Simulation summary

With r2SCAN meta-GGA, we obtain for carbon at an interstitial site in α-quartz SiO<sub>2</sub> (P3<sub>2</sub>21, trigonal) (net magnetization 1 μB (q = +1), 0 μB (q = 0)) (remark: one charge is never the lowest (negative U); the same atoms are lower as another defect; this method missed its lab check) a donor level (+/0) above E<sub>v</sub> of 1.80 eV and a donor level (+/0) below E<sub>c</sub> of 4.81 eV.
With r2SCAN with HSE06 band edges, we obtain for Na on Ge's site in zinc-blende GeSi (F-43m) (remark: not converged with the cell's size) a double acceptor level (−/2−) above E<sub>v</sub> of 0.78 eV and a double acceptor level (−/2−) below E<sub>c</sub> of 0.31 eV.
Calculations on a substitutional selenium impurity at the oxygen site in cubic In<sub>2</sub>O<sub>3</sub> (lowest-energy structure taken separately for each charge) with HSE06 hybrid DFT (remark: not checked against measurements) yield a transition level (2+/0) above E<sub>v</sub> of 1.69 eV, a ∂(ε(+2/0) − E<sub>VBM</sub>)/∂P of -1 meV/GPa and a pressure coefficient of the (+2/0) transition level relative to the conduction band, as depth below the CBM of 38 meV/GPa.
With r2SCAN+rVV10+SOC, we obtain for interstitial Se inside the layer in free-standing monolayer GaSe (remark: such values missed their lab check) a double donor level (2+/+) above E<sub>v</sub> of -0.69 eV, a double donor level (2+/+) below E<sub>c</sub> of 3.26 eV, an ε(+2/+1) vs. vacuum of -6.75 eV, a donor level (+/0) above E<sub>v</sub> of -0.24 eV, a donor level (+/0) below E<sub>c</sub> of 2.81 eV and an ε(+1/0) vs. vacuum of -6.30 eV.
Calculations on a substitutional silver impurity at the silicon site in beta-Si<sub>3</sub>N<sub>4</sub> (net magnetization 4 μB (q = +1), 3 μB (q = 0)) with HISS (remark: the spin is unsure; this method missed its lab check) yield a donor level (+/0) above E<sub>v</sub> of 0.68 eV and a donor level (+/0) below E<sub>c</sub> of 5.94 eV.
With r2SCAN+rVV10 with HSE06 band edges, we obtain for nickel at an interstitial site in h-BN (P6<sub>3</sub>/mmc, hexagonal) (remark: a lower state may be missing; less sure for a partly filled d or f shell; the host's gap may be too narrow) a donor level (+/0) above E<sub>v</sub> of 2.44 eV and a donor level (+/0) below E<sub>c</sub> of 3.07 eV.
Calculations on a substitutional yttrium impurity at the germanium site in Ge1 Si3 (P-4m2, tetragonal) (ordered alloy) with DD-RSH-CAM (remark: may be too deep; this method missed its lab check) yield an acceptor level (0/−) above E<sub>v</sub> of 0.25 eV and an acceptor level (0/−) below E<sub>c</sub> of 0.64 eV.
Calculations on a substitutional fluorine impurity at the oxygen site in monoclinic ZrO<sub>2</sub> (lowest-energy structure taken separately for each charge) with DD-r2SCAN (remark: not checked against measurements) yield a donor level (+/0) above E<sub>v</sub> of 5.56 eV, a ∂(ε(+1/0) − E<sub>VBM</sub>)/∂P of 21 meV/GPa and a pressure coefficient of the (+1/0) transition level relative to the conduction band, as depth below the CBM of -19 meV/GPa.